Computed values

Compound  Case  Method  Remark  Log10 of the equilibrium fractional coverage by the intact molecule, ignoring reactions (250 °C)
bare Cu(111)  trimethylaluminium adsorbed on a full inhibitor layer of butanethiol (bound by BuSH → C4H9S* + ½ H2; 6.1 per nm²), less one molecule per cell,, 1.48 nm² cell, gas at 10 Pa  transition-state theory on r2SCAN+rVV10  not checked against measurements; with estimated vibrations  -7.9
bare Mo(110)  tricarbonyl(cycloheptatriene)molybdenum adsorbed on a full inhibitor layer of ethanol (bound by EtOH → C2H5O* + ½ H2; 5.9 per nm²), less one molecule per cell,, 1.54 nm² cell, gas at 10 Pa  transition-state theory on rev-vdW-DF2//r2SCAN+rVV10  not checked against measurements; it binds more strongly between the inhibitors; the reference layer relaxed to a lower form; with estimated vibrations  -10.1
amorphous HfO₂ film surface with an areal OH density of 6.7/nm²  methoxo(methyl)bis(methylcyclopentadienyl)hafnium adsorbed on a full inhibitor layer of butylphosphonic acid (bound by BuPO3H2 + OH* → PC4H10O3* + H2O; 3.3 per nm²), less one molecule per cell,, 1.19 nm² cell, gas at 10 Pa  transition-state theory on r2SCAN+rVV10  not checked against measurements; one patch of a glass that a learned potential made; with estimated vibrations  -3.6
amorphous SiO₂ film surface with an areal OH density of 4.1/nm²  bis(cyclopentadienyl)dihydridomolybdenum adsorbed on a full inhibitor layer of (dimethylamino)trimethylsilane (bound by SiMe3(NMe2) + H* → SiC3H9* + C2H7N; 2.8 per nm²), 1.45 nm² cell, gas at 10 Pa  transition-state theory on r2SCAN+rVV10  not checked against measurements; one patch of a glass that a learned potential made; the slab has a lower form; with estimated vibrations  -8.3
clean Ru(0001)  (1-ethyl-1,4-cyclohexadiene)(ethylbenzene)ruthenium adsorbed on a full inhibitor layer of 3-hexyne (bound by hexyne → C6H9* + ½ H2; 3.2 per nm²), less one molecule per cell,, 1.57 nm² cell, gas at 10 Pa  transition-state theory on optB88-vdW//r2SCAN+rVV10  not checked against measurements; with estimated vibrations  -7.8
bare W(110)  tetrakis(ethylmethylamido)hafnium adsorbed on a full inhibitor layer of (dimethylamino)trimethylsilane (bound by SiMe3(NMe2) → SiC5H14N* + ½ H2; 2.0 per nm²), less one molecule per cell,, 1.48 nm² cell, gas at 10 Pa  transition-state theory on rev-vdW-DF2//r2SCAN+rVV10  not checked against measurements; with estimated vibrations  -3.2
amorphous Si3N4 with 4.3 NH2 and 4.3 NH per nm²  tetrakis(dimethylamido)hafnium adsorbed on a full inhibitor layer of trichloro(propyl)silane (bound by Si(nPr)Cl3 + H* → SiC3H7Cl2* + HCl; 2.6 per nm²), less one molecule per cell,, 1.16 nm² cell, gas at 10 Pa  transition-state theory on optB88-vdW//r2SCAN+rVV10  not checked against measurements; a better pose may have been missed; one patch of a glass that a learned potential made; the slab has a lower form; with estimated vibrations  -7.8
amorphous Al₂O₃ film surface with an areal OH density of 7.2/nm²  Mo(CO)6 adsorbed on a full inhibitor layer of 1-octanethiol (bound by OctSH + OH* → C8H17S* + H2O; 4.5 per nm²), less one molecule per cell,, 1.11 nm² cell, gas at 10 Pa  transition-state theory on HSE06-D3(BJ)//r2SCAN+rVV10  not checked against measurements; one patch of a glass that a learned potential made; the slab has a lower form; with estimated vibrations  -8.5